Calculated properties

* tetragonal intermetallic Sc6Cu4AlIn (I4/mmm): r2SCAN density 5.019 g/cm³, average nearest-neighbor distance 2.835 Å, a-axis length 4.639 Å, lattice parameter c 20.47 Å, mean nearest-neighbour (NN) distance of aluminum for a coordination number of 14 3.161 Å, mean nearest-neighbour (NN) distance of indium for a coordination number of 14 3.162 Å